Relaxed structures from a DFT study of the ligand transfer F* + Ga(NMe2)3 → NMe2* + GaF(NMe2)2, which hands NMe2 to a top Ga atom (originally bonded to 5 F) on GaF3(01-12) at its fivefold site

They can include metastable forms and reference structures, such as a clean host or a free molecule. Learned potentials proposed many of the starting structures, and made any amorphous part.

A slab (C6F144Ga49H18N3), relaxed in r2SCAN+rVV10 with the first 56 atoms held:
220
Lattice="14.2072 0 0 0.9766 14.1736 0 0 0 27.5" pbc="T T F"
F 6.819 0.623 6
F 13.922 0.623 6
F 3.511 4.167 6.001
F 10.614 4.166 6
F 7.306 7.71 6
F 14.411 7.71 6
F 3.999 11.253 6
F 11.103 11.253 6
F 2.131 0.551 7.268
F 9.235 0.551 7.268
F 4.355 1.89 7.332
F 11.459 1.89 7.331
F 5.927 4.095 7.269
F 13.031 4.095 7.268
F 1.047 5.433 7.332
F 8.151 5.433 7.331
F 2.62 7.638 7.269
F 9.723 7.638 7.268
F 4.843 8.977 7.332
F 11.947 8.977 7.331
F 6.415 11.182 7.269
F 13.519 11.181 7.269
F 1.536 12.52 7.332
F 8.639 12.52 7.331
Ga 0.254 0.226 7.605
Ga 7.357 0.226 7.605
Ga 4.05 3.77 7.606
Ga 11.153 3.77 7.605
Ga 0.742 7.313 7.606
Ga 7.846 7.313 7.605
Ga 4.538 10.857 7.605
Ga 11.642 10.857 7.605
Ga 3.792 0.278 8.02
Ga 10.896 0.278 8.02
Ga 0.484 3.821 8.02
Ga 7.588 3.821 8.02
Ga 4.28 7.365 8.02
Ga 11.384 7.365 8.02
Ga 0.973 10.908 8.02
Ga 8.076 10.908 8.02
F 7.137 2.047 8.249
F 14.241 2.047 8.249
F 2.252 3.317 8.225
F 9.355 3.317 8.225
F 3.829 5.591 8.25
F 10.933 5.591 8.249
F 6.048 6.86 8.226
F 13.151 6.86 8.225
F 7.626 9.134 8.249
F 14.729 9.134 8.25
F 2.74 10.403 8.225
F 9.844 10.403 8.225
F 4.318 12.678 8.249
F 11.421 12.678 8.249
F 6.536 13.947 8.225
F 13.639 13.947 8.225
F 4.572 3.446 9.467
F 11.671 3.447 9.463
F 1.221 7.021 9.52
F 8.363 6.99 9.458
F 5.072 10.527 9.453
F 12.126 10.574 9.525
F 1.754 14.066 9.452
F 8.852 14.084 9.464
F 3.404 0.888 9.703
F 10.508 0.872 9.707
F 7.211 4.431 9.706
F 14.323 4.399 9.716
F 3.934 7.972 9.709
F 11.044 7.973 9.708
F 7.713 11.534 9.7
F 14.791 11.499 9.703
F 5.751 0.897 10.836
F 12.862 0.888 10.841
F 8.595 9.342 10.848
F 2.951 11.513 10.801
F 1.017 2.217 10.89
F 8.107 2.254 10.867
F 2.467 4.402 10.867
F 9.565 4.441 10.864
F 4.856 5.774 10.876
F 11.927 5.777 10.877
F 6.272 7.996 10.898
F 5.291 12.876 10.856
F 12.39 12.865 10.942
F 13.386 7.961 11.031
F 1.528 9.299 10.957
F 10.067 11.542 10.958
Ga 0.452 0.448 11.198
Ga 7.553 0.481 11.212
Ga 4.271 4.011 11.222
Ga 11.371 4.008 11.218
Ga 8.071 7.562 11.209
Ga 4.743 11.096 11.196
Ga 0.996 7.513 11.344
Ga 11.87 11.089 11.348
Ga 1.213 11.092 11.445
Ga 4.014 0.471 11.466
Ga 11.109 0.476 11.469
Ga 0.72 3.984 11.486
Ga 7.818 4.029 11.469
Ga 4.532 7.553 11.476
Ga 11.612 7.552 11.473
Ga 8.301 11.122 11.458
F 2.207 0.03 11.805
F 9.293 0.073 11.832
F 3.736 2.297 11.847
F 10.813 2.309 11.82
F 6.015 3.594 11.834
F 13.113 3.558 11.823
F 7.515 5.855 11.836
F 2.775 7.036 11.79
F 9.798 7.111 11.777
F 4.213 9.387 11.832
F 13.651 10.638 11.848
F 6.485 10.691 11.803
F 0.898 12.926 11.811
F 7.983 12.953 11.826
F 0.42 5.777 11.869
F 11.289 9.361 11.854
F 0.08 1.025 12.994
F 7.14 1.139 12.972
F 3.897 4.648 13.004
F 11.002 4.634 12.998
F 7.828 8.2 13.006
F 4.373 11.76 12.962
F 0.86 7.947 13.146
F 4.558 0.122 13.225
F 11.659 0.201 13.211
F 1.281 3.632 13.247
F 8.352 3.673 13.227
F 8.768 10.775 13.208
F 1.859 10.967 13.185
F 11.656 11.606 13.155
F 5.037 7.219 13.25
F 11.867 7.162 13.273
F 2.427 0.931 14.357
F 9.5 1.134 14.387
F 13.386 4.515 14.406
F 8.737 5.986 14.383
F 5.324 9.536 14.399
F 6.715 11.699 14.439
F 4.815 2.436 14.487
F 11.941 2.451 14.494
F 6.263 4.553 14.462
F 12.33 9.433 14.49
F 13.901 11.838 14.547
F 9.038 13.127 14.483
Ga 4.925 11.314 14.642
Ga 0.621 0.668 14.692
Ga 7.712 0.751 14.661
Ga 4.455 4.246 14.695
Ga 11.585 4.25 14.686
F 1.653 5.9 14.708
Ga 8.301 7.761 14.715
F 3.018 8.13 14.735
F 0.694 9.549 14.902
Ga 11.278 0.714 15.043
F 13.655 7.035 15.028
Ga 1.416 11.248 15.023
Ga 12.106 11.282 15.024
F 2.008 13.056 14.979
Ga 4.216 0.667 15.064
Ga 0.973 4.17 15.089
Ga 8.088 4.25 15.059
Ga 1.197 7.714 15.098
Ga 11.945 7.703 15.117
Ga 4.84 7.762 15.105
Ga 8.495 11.328 15.051
F 10.08 8.048 15.16
F 10.273 10.823 15.212
F 6.671 7.194 15.286
F 11.667 13.121 15.257
F 6.074 0.302 15.401
F 13.151 0.28 15.368
F 0.542 2.308 15.444
F 2.84 3.754 15.434
F 9.93 3.797 15.368
F 7.986 9.458 15.371
F 3.274 10.842 15.362
F 4.765 12.971 15.433
F 7.582 2.417 15.457
F 4.35 5.913 15.502
F 11.453 5.873 15.574
F 3.759 1.198 16.661
F 10.941 1.232 16.683
F 0.448 4.459 16.732
F 7.789 4.887 16.656
F 4.92 8.411 16.731
F 8.191 11.822 16.704
F 12.328 8.257 16.841
F 1.088 11.053 16.835
N 12.511 11.031 16.945
N 0.995 8.109 17.039
H 13.788 12.76 16.979
H 2.736 9.356 17.094
H 10.816 9.782 17.381
H 13.835 6.531 17.492
Ga 13.872 9.612 17.46
C 2.28 8.547 17.65
H 10.544 11.515 17.607
C 12.987 12.315 17.555
H 12.16 13.021 17.609
H 2.974 7.708 17.676
C 11.267 10.707 17.72
H 1.315 6.185 17.865
C 0.548 6.957 17.869
H 13.34 12.113 18.568
H 2.096 8.87 18.676
H 11.535 10.618 18.773
H 14.614 7.304 18.894
N 13.881 9.694 19.303
H 1.234 11.1 19.413
H 12.327 8.297 19.537
C 13.006 8.904 20.138
C 14.795 10.512 20.066
H 1.236 9.906 20.719
H 14.256 11.216 20.72
H 13.568 8.22 20.794
H 12.39 9.538 20.795

A slab (C6F144Ga49H18N3), relaxed in r2SCAN+rVV10 with the first 56 atoms held:
220
Lattice="14.2072 0 0 0.9766 14.1736 0 0 0 27.5" pbc="T T F"
F 6.819 0.623 6
F 13.922 0.623 6
F 3.511 4.167 6.001
F 10.614 4.166 6
F 7.306 7.71 6
F 14.411 7.71 6
F 3.999 11.253 6
F 11.103 11.253 6
F 2.131 0.551 7.268
F 9.235 0.551 7.268
F 4.355 1.89 7.332
F 11.459 1.89 7.331
F 5.927 4.095 7.269
F 13.031 4.095 7.268
F 1.047 5.433 7.332
F 8.151 5.433 7.331
F 2.62 7.638 7.269
F 9.723 7.638 7.268
F 4.843 8.977 7.332
F 11.947 8.977 7.331
F 6.415 11.182 7.269
F 13.519 11.181 7.269
F 1.536 12.52 7.332
F 8.639 12.52 7.331
Ga 0.254 0.226 7.605
Ga 7.357 0.226 7.605
Ga 4.05 3.77 7.606
Ga 11.153 3.77 7.605
Ga 0.742 7.313 7.606
Ga 7.846 7.313 7.605
Ga 4.538 10.857 7.605
Ga 11.642 10.857 7.605
Ga 3.792 0.278 8.02
Ga 10.896 0.278 8.02
Ga 0.484 3.821 8.02
Ga 7.588 3.821 8.02
Ga 4.28 7.365 8.02
Ga 11.384 7.365 8.02
Ga 0.973 10.908 8.02
Ga 8.076 10.908 8.02
F 7.137 2.047 8.249
F 14.241 2.047 8.249
F 2.252 3.317 8.225
F 9.355 3.317 8.225
F 3.829 5.591 8.25
F 10.933 5.591 8.249
F 6.048 6.86 8.226
F 13.151 6.86 8.225
F 7.626 9.134 8.249
F 14.729 9.134 8.25
F 2.74 10.403 8.225
F 9.844 10.403 8.225
F 4.318 12.678 8.249
F 11.421 12.678 8.249
F 6.536 13.947 8.225
F 13.639 13.947 8.225
F 4.572 3.446 9.467
F 11.671 3.448 9.463
F 1.22 7.02 9.52
F 8.362 6.99 9.458
F 5.072 10.527 9.452
F 12.127 10.574 9.525
F 1.754 14.065 9.453
F 8.852 14.084 9.463
F 3.404 0.887 9.704
F 10.509 0.872 9.707
F 7.211 4.432 9.705
F 14.323 4.399 9.716
F 3.933 7.971 9.709
F 11.043 7.973 9.708
F 7.712 11.535 9.7
F 14.791 11.499 9.704
F 5.751 0.896 10.836
F 12.864 0.889 10.843
F 8.594 9.343 10.847
F 2.95 11.512 10.801
F 1.017 2.216 10.89
F 8.108 2.256 10.864
F 2.466 4.401 10.868
F 9.565 4.442 10.864
F 4.855 5.773 10.877
F 11.926 5.778 10.878
F 6.27 7.995 10.898
F 5.291 12.875 10.856
F 12.391 12.866 10.943
F 13.384 7.96 11.032
F 1.526 9.298 10.958
F 10.067 11.543 10.956
Ga 0.453 0.447 11.198
Ga 7.554 0.481 11.211
Ga 4.271 4.011 11.222
Ga 11.371 4.008 11.219
Ga 8.07 7.563 11.209
Ga 4.742 11.095 11.196
Ga 0.995 7.512 11.344
Ga 11.869 11.09 11.348
Ga 1.213 11.09 11.445
Ga 4.016 0.471 11.466
Ga 11.11 0.476 11.469
Ga 0.72 3.983 11.486
Ga 7.818 4.03 11.469
Ga 4.53 7.552 11.477
Ga 11.61 7.553 11.473
Ga 8.3 11.123 11.458
F 2.208 0.03 11.807
F 9.294 0.074 11.833
F 3.736 2.297 11.847
F 10.814 2.31 11.821
F 6.015 3.594 11.833
F 13.113 3.558 11.824
F 7.515 5.855 11.836
F 2.774 7.035 11.79
F 9.796 7.112 11.777
F 4.213 9.385 11.833
F 13.649 10.639 11.848
F 6.485 10.69 11.801
F 0.9 12.925 11.813
F 7.983 12.954 11.826
F 0.42 5.776 11.869
F 11.288 9.362 11.853
F 0.086 1.025 12.995
F 7.142 1.144 12.969
F 3.896 4.646 13.004
F 11.002 4.635 12.999
F 7.824 8.202 13.006
F 4.368 11.757 12.961
F 0.858 7.944 13.146
F 4.559 0.122 13.226
F 11.663 0.203 13.211
F 1.278 3.63 13.248
F 8.353 3.677 13.226
F 8.774 10.774 13.204
F 1.858 10.963 13.185
F 11.655 11.607 13.155
F 5.034 7.217 13.252
F 11.862 7.163 13.273
F 2.433 0.931 14.373
F 9.506 1.141 14.387
F 13.385 4.515 14.411
F 8.732 5.991 14.384
F 5.322 9.532 14.402
F 6.713 11.695 14.413
F 4.817 2.434 14.492
F 11.942 2.453 14.498
F 6.262 4.555 14.458
F 12.325 9.436 14.491
F 13.902 11.836 14.548
F 9.047 13.131 14.466
Ga 4.926 11.31 14.64
Ga 0.625 0.664 14.693
Ga 7.72 0.754 14.656
Ga 4.455 4.243 14.695
Ga 11.583 4.253 14.688
F 1.649 5.896 14.71
Ga 8.296 7.768 14.716
F 3.012 8.127 14.735
F 0.691 9.545 14.904
Ga 11.283 0.715 15.044
F 13.648 7.036 15.026
Ga 1.417 11.243 15.024
Ga 8.491 11.339 15.043
Ga 12.105 11.285 15.025
F 2.01 13.053 14.975
Ga 4.227 0.662 15.068
Ga 0.972 4.165 15.09
Ga 8.086 4.255 15.059
Ga 1.192 7.71 15.099
Ga 11.94 7.706 15.117
Ga 4.834 7.758 15.107
F 10.075 8.051 15.16
F 10.269 10.834 15.219
F 6.668 7.201 15.29
F 11.668 13.124 15.256
F 6.085 0.298 15.394
F 13.154 0.277 15.367
F 0.541 2.303 15.447
F 2.84 3.748 15.433
F 9.928 3.801 15.37
F 7.986 9.466 15.372
F 3.276 10.841 15.365
F 4.772 12.967 15.43
F 7.584 2.42 15.454
F 4.347 5.91 15.503
F 11.451 5.875 15.577
F 3.799 1.173 16.679
F 10.947 1.229 16.686
F 0.452 4.45 16.735
F 7.781 4.892 16.654
F 4.906 8.405 16.734
F 8.158 11.859 16.681
F 12.317 8.262 16.841
F 1.092 11.047 16.836
N 12.513 11.036 16.945
N 0.983 8.099 17.039
H 13.798 12.76 16.972
H 2.732 9.331 17.104
H 10.81 9.8 17.386
H 13.808 6.53 17.486
Ga 13.865 9.609 17.459
H 10.55 11.535 17.603
C 12.998 12.318 17.553
H 12.175 13.028 17.611
H 2.956 7.681 17.681
C 2.268 8.524 17.656
C 11.267 10.723 17.721
H 1.285 6.17 17.863
C 0.525 6.948 17.866
H 13.356 12.115 18.563
H 2.085 8.846 18.683
H 11.533 10.637 18.775
H 14.59 7.295 18.891
N 13.861 9.691 19.301
H 1.237 11.071 19.426
H 12.298 8.3 19.513
C 12.985 8.889 20.124
C 14.798 10.475 20.073
H 1.241 9.843 20.701
H 13.544 8.187 20.763
H 12.378 9.516 20.796
H 14.277 11.168 20.752

A slab (C6F144Ga49H18N3), relaxed in r2SCAN+rVV10 with the first 56 atoms held:
220
Lattice="14.2072 0 0 0.9766 14.1736 0 0 0 27.5" pbc="T T F"
F 6.819 0.623 6
F 13.922 0.623 6
F 3.511 4.167 6.001
F 10.614 4.166 6
F 7.306 7.71 6
F 14.411 7.71 6
F 3.999 11.253 6
F 11.103 11.253 6
F 2.131 0.551 7.268
F 9.235 0.551 7.268
F 4.355 1.89 7.332
F 11.459 1.89 7.331
F 5.927 4.095 7.269
F 13.031 4.095 7.268
F 1.047 5.433 7.332
F 8.151 5.433 7.331
F 2.62 7.638 7.269
F 9.723 7.638 7.268
F 4.843 8.977 7.332
F 11.947 8.977 7.331
F 6.415 11.182 7.269
F 13.519 11.181 7.269
F 1.536 12.52 7.332
F 8.639 12.52 7.331
Ga 0.254 0.226 7.605
Ga 7.357 0.226 7.605
Ga 4.05 3.77 7.606
Ga 11.153 3.77 7.605
Ga 0.742 7.313 7.606
Ga 7.846 7.313 7.605
Ga 4.538 10.857 7.605
Ga 11.642 10.857 7.605
Ga 3.792 0.278 8.02
Ga 10.896 0.278 8.02
Ga 0.484 3.821 8.02
Ga 7.588 3.821 8.02
Ga 4.28 7.365 8.02
Ga 11.384 7.365 8.02
Ga 0.973 10.908 8.02
Ga 8.076 10.908 8.02
F 7.137 2.047 8.249
F 14.241 2.047 8.249
F 2.252 3.317 8.225
F 9.355 3.317 8.225
F 3.829 5.591 8.25
F 10.933 5.591 8.249
F 6.048 6.86 8.226
F 13.151 6.86 8.225
F 7.626 9.134 8.249
F 14.729 9.134 8.25
F 2.74 10.403 8.225
F 9.844 10.403 8.225
F 4.318 12.678 8.249
F 11.421 12.678 8.249
F 6.536 13.947 8.225
F 13.639 13.947 8.225
F 4.572 3.446 9.467
F 11.671 3.448 9.463
F 1.221 7.021 9.52
F 8.362 6.99 9.458
F 5.072 10.527 9.453
F 12.127 10.574 9.525
F 1.754 14.065 9.452
F 8.852 14.084 9.464
F 3.404 0.888 9.704
F 10.508 0.872 9.707
F 7.21 4.432 9.705
F 14.323 4.399 9.716
F 3.933 7.972 9.709
F 11.043 7.973 9.708
F 7.712 11.535 9.7
F 14.791 11.499 9.704
F 5.751 0.897 10.836
F 12.863 0.889 10.841
F 8.595 9.343 10.848
F 2.951 11.513 10.801
F 1.017 2.216 10.89
F 8.107 2.255 10.865
F 2.466 4.401 10.867
F 9.564 4.442 10.863
F 4.855 5.774 10.877
F 11.926 5.778 10.877
F 6.271 7.995 10.897
F 5.291 12.875 10.856
F 12.391 12.866 10.942
F 13.385 7.961 11.03
F 1.527 9.299 10.958
F 10.068 11.543 10.957
Ga 0.452 0.448 11.198
Ga 7.554 0.481 11.211
Ga 4.27 4.011 11.222
Ga 11.371 4.009 11.218
Ga 8.07 7.563 11.208
Ga 4.743 11.095 11.196
Ga 0.995 7.512 11.344
Ga 11.87 11.09 11.347
Ga 1.213 11.091 11.445
Ga 4.015 0.471 11.466
Ga 11.11 0.476 11.468
Ga 0.719 3.984 11.486
Ga 7.818 4.03 11.469
Ga 4.531 7.553 11.476
Ga 11.611 7.553 11.473
Ga 8.301 11.123 11.458
F 2.208 0.03 11.805
F 9.294 0.074 11.833
F 3.736 2.297 11.847
F 10.813 2.31 11.82
F 6.014 3.594 11.833
F 13.113 3.558 11.824
F 7.515 5.855 11.836
F 2.775 7.036 11.79
F 9.797 7.113 11.778
F 4.213 9.386 11.833
F 13.65 10.639 11.848
F 6.485 10.69 11.802
F 0.899 12.926 11.812
F 7.983 12.954 11.826
F 0.419 5.777 11.868
F 11.289 9.362 11.853
F 0.084 1.024 12.994
F 7.141 1.143 12.97
F 3.895 4.647 13.004
F 11.001 4.635 12.999
F 7.824 8.202 13.005
F 4.371 11.758 12.962
F 0.859 7.944 13.146
F 4.56 0.122 13.225
F 11.66 0.203 13.211
F 1.277 3.631 13.248
F 8.353 3.676 13.226
F 8.772 10.776 13.206
F 1.86 10.966 13.185
F 11.656 11.608 13.154
F 5.035 7.218 13.251
F 11.866 7.162 13.272
F 2.431 0.931 14.364
F 9.503 1.139 14.391
F 13.383 4.515 14.412
F 8.733 5.99 14.383
F 5.323 9.534 14.405
F 6.715 11.697 14.428
F 4.816 2.435 14.49
F 11.938 2.453 14.498
F 6.261 4.555 14.455
F 12.33 9.435 14.489
F 13.903 11.837 14.547
F 9.043 13.13 14.476
Ga 4.926 11.312 14.641
Ga 0.624 0.664 14.691
Ga 7.716 0.755 14.659
Ga 4.454 4.244 14.694
Ga 11.581 4.252 14.688
F 1.65 5.897 14.714
Ga 8.298 7.766 14.715
F 3.014 8.128 14.735
F 0.694 9.546 14.901
Ga 11.281 0.714 15.043
F 13.65 7.036 15.028
Ga 1.417 11.245 15.025
Ga 8.495 11.334 15.047
Ga 12.107 11.283 15.022
F 2.01 13.054 14.98
Ga 4.222 0.664 15.066
Ga 0.971 4.165 15.091
Ga 8.084 4.255 15.057
Ga 1.194 7.713 15.099
Ga 11.941 7.705 15.115
Ga 4.836 7.759 15.107
F 10.077 8.051 15.154
F 10.273 10.827 15.214
F 6.669 7.2 15.288
F 11.667 13.122 15.255
F 6.08 0.301 15.399
F 13.153 0.277 15.365
F 0.54 2.303 15.446
F 2.839 3.749 15.432
F 9.927 3.802 15.371
F 7.986 9.463 15.372
F 3.276 10.841 15.364
F 4.769 12.969 15.432
F 7.582 2.421 15.455
F 4.348 5.91 15.503
F 11.451 5.875 15.576
F 3.777 1.185 16.67
F 10.95 1.224 16.688
F 0.45 4.448 16.736
F 7.776 4.898 16.65
F 4.908 8.402 16.735
F 8.182 11.841 16.694
F 12.318 8.26 16.839
F 1.09 11.047 16.836
N 12.515 11.036 16.943
N 0.987 8.105 17.039
H 13.795 12.763 16.963
H 2.732 9.345 17.1
H 10.813 9.799 17.387
H 13.822 6.529 17.488
Ga 13.865 9.608 17.459
C 13.001 12.318 17.549
H 10.551 11.534 17.603
H 12.177 13.026 17.613
H 2.962 7.697 17.682
C 2.271 8.538 17.655
C 11.27 10.723 17.72
H 1.302 6.175 17.854
C 0.538 6.95 17.865
H 13.367 12.116 18.556
H 2.085 8.861 18.681
H 11.537 10.638 18.774
H 14.608 7.292 18.891
N 13.862 9.666 19.301
H 12.31 8.258 19.487
H 1.211 11.072 19.45
C 12.965 8.871 20.109
C 14.755 10.485 20.087
H 12.324 9.501 20.747
H 14.202 11.189 20.729
H 13.513 8.193 20.783
H 1.18 9.877 20.755

A slab (C2F143Ga48H6N), relaxed in r2SCAN+rVV10 with the first 56 atoms held:
200
Lattice="14.2072 0 0 0.9766 14.1736 0 0 0 27.5" pbc="T T F"
F 6.819 0.623 6
F 13.922 0.623 6
F 3.511 4.167 6.001
F 10.614 4.166 6
F 7.306 7.71 6
F 14.411 7.71 6
F 3.999 11.253 6
F 11.103 11.253 6
F 2.131 0.551 7.268
F 9.235 0.551 7.268
F 4.355 1.89 7.332
F 11.459 1.89 7.331
F 5.927 4.095 7.269
F 13.031 4.095 7.268
F 1.047 5.433 7.332
F 8.151 5.433 7.331
F 2.62 7.638 7.269
F 9.723 7.638 7.268
F 4.843 8.977 7.332
F 11.947 8.977 7.331
F 6.415 11.182 7.269
F 13.519 11.181 7.269
F 1.536 12.52 7.332
F 8.639 12.52 7.331
Ga 0.254 0.226 7.605
Ga 7.357 0.226 7.605
Ga 4.05 3.77 7.606
Ga 11.153 3.77 7.605
Ga 0.742 7.313 7.606
Ga 7.846 7.313 7.605
Ga 4.538 10.857 7.605
Ga 11.642 10.857 7.605
Ga 3.792 0.278 8.02
Ga 10.896 0.278 8.02
Ga 0.484 3.821 8.02
Ga 7.588 3.821 8.02
Ga 4.28 7.365 8.02
Ga 11.384 7.365 8.02
Ga 0.973 10.908 8.02
Ga 8.076 10.908 8.02
F 7.137 2.047 8.249
F 14.241 2.047 8.249
F 2.252 3.317 8.225
F 9.355 3.317 8.225
F 3.829 5.591 8.25
F 10.933 5.591 8.249
F 6.048 6.86 8.226
F 13.151 6.86 8.225
F 7.626 9.134 8.249
F 14.729 9.134 8.25
F 2.74 10.403 8.225
F 9.844 10.403 8.225
F 4.318 12.678 8.249
F 11.421 12.678 8.249
F 6.536 13.947 8.225
F 13.639 13.947 8.225
F 4.571 3.443 9.465
F 11.681 3.443 9.46
F 1.225 7.027 9.521
F 8.374 6.986 9.458
F 5.064 10.529 9.461
F 12.162 10.534 9.463
F 1.756 14.077 9.46
F 8.856 14.074 9.464
F 3.419 0.879 9.71
F 10.516 0.882 9.707
F 7.214 4.425 9.708
F 14.337 4.4 9.725
F 3.916 7.967 9.709
F 11.026 7.981 9.706
F 7.696 11.514 9.707
F 14.795 11.505 9.706
F 12.87 0.89 10.85
F 9.568 4.428 10.846
F 2.949 11.513 10.834
F 10.045 11.521 10.847
F 5.77 0.881 10.856
F 1.024 2.241 10.893
F 8.119 2.24 10.867
F 2.466 4.416 10.888
F 4.838 5.775 10.869
F 11.913 5.789 10.856
F 6.263 7.973 10.854
F 1.498 9.319 10.931
F 8.602 9.332 10.861
F 5.297 12.867 10.869
F 12.395 12.876 10.865
F 13.381 7.989 10.966
Ga 0.468 0.467 11.208
Ga 7.573 0.465 11.215
Ga 4.273 4.006 11.218
Ga 11.376 4.013 11.206
Ga 8.063 7.553 11.205
Ga 4.746 11.091 11.21
Ga 11.849 11.101 11.212
Ga 0.977 7.544 11.342
Ga 4.027 0.465 11.476
Ga 11.128 0.476 11.472
Ga 0.725 4.007 11.519
Ga 7.829 4.014 11.471
Ga 4.525 7.55 11.473
Ga 11.617 7.566 11.466
Ga 1.2 11.102 11.462
Ga 8.306 11.103 11.472
F 2.217 0.045 11.821
F 9.319 0.056 11.827
F 3.746 2.293 11.845
F 10.834 2.303 11.829
F 6.024 3.586 11.824
F 13.113 3.59 11.838
F 7.535 5.843 11.837
F 2.751 7.086 11.826
F 9.803 7.143 11.812
F 4.228 9.381 11.84
F 11.306 9.398 11.833
F 6.498 10.682 11.822
F 13.594 10.696 11.83
F 0.906 12.936 11.82
F 8.017 12.931 11.84
F 0.416 5.817 11.876
F 0.091 1.098 12.975
F 7.209 1.102 12.987
F 3.919 4.641 12.99
F 10.99 4.646 12.971
F 7.706 8.195 12.975
F 4.382 11.728 12.98
F 11.455 11.745 12.975
F 4.582 0.109 13.225
F 11.651 0.116 13.226
F 8.377 3.662 13.223
F 5.057 7.219 13.238
F 12.075 7.203 13.218
F 0.778 8.075 13.15
F 1.781 10.82 13.197
F 8.841 10.755 13.23
F 1.238 3.671 13.295
F 2.497 1.016 14.408
F 11.945 2.418 14.442
F 6.3 4.562 14.43
F 8.703 5.971 14.443
F 6.75 11.651 14.443
F 13.833 11.734 14.392
F 9.578 1.006 14.483
F 4.909 2.414 14.457
F 13.355 4.535 14.521
F 10.071 8.148 14.51
F 5.352 9.52 14.499
F 12.412 9.541 14.481
F 2.073 13.072 14.455
F 9.125 13.06 14.479
F 1.617 5.95 14.586
Ga 0.687 0.683 14.65
Ga 7.772 0.688 14.676
Ga 4.504 4.214 14.666
Ga 11.561 4.223 14.653
Ga 8.281 7.765 14.653
F 3.028 8.149 14.653
Ga 4.945 11.316 14.669
Ga 12.046 11.339 14.655
Ga 1.222 7.744 15.019
Ga 1.428 11.345 15.023
Ga 4.282 0.671 15.073
Ga 11.394 0.664 15.086
Ga 8.093 4.215 15.073
Ga 4.823 7.733 15.1
Ga 11.859 7.75 15.067
Ga 8.545 11.294 15.086
Ga 1.003 4.206 15.187
F 13.635 7.197 15.188
F 13.239 0.195 15.328
F 6.668 7.248 15.325
F 0.841 9.58 15.251
F 6.135 0.232 15.382
F 7.619 2.368 15.43
F 2.903 3.719 15.385
F 9.931 3.746 15.366
F 11.359 5.892 15.433
F 8.083 9.439 15.417
F 3.296 10.873 15.372
F 10.403 10.879 15.371
F 4.799 12.991 15.43
F 0.533 2.288 15.474
F 4.353 5.886 15.453
F 11.883 12.997 15.45
F 3.915 1.224 16.685
F 11.092 1.243 16.703
H 0.715 4.512 16.659
F 7.747 4.792 16.681
F 11.672 8.248 16.737
F 8.184 11.841 16.7
F 1.103 11.86 16.668
F 4.742 8.251 16.775
N 1.265 7.754 17.068
H 14.078 6.274 17.258
H 3.022 8.855 17.4
H 1.507 9.762 17.594
C 0.488 7.014 17.745
C 2.004 8.809 17.774
H 14.633 7.124 18.826
H 2.012 8.599 18.843
